DFT results

Q: What does ωB97X-D3(BJ) give for the transition state of the gas-phase protolysis V(N(CH3)2)4 + CH3OH → V(N(CH3)2)3(CH3O) + HN(CH3)2 (doublet path)?
A: The length of the breaking V–N bond is 2.04 Å, the V-N Mayer bond order (breaking bond) is 0.73, the length of the breaking H–O bond is 1.12 Å, the H-O Mayer bond order (breaking bond) is 0.58, the r_V–O (forming bond) is 2.22 Å and the V–O Mayer bond order (forming bond) is 0.40.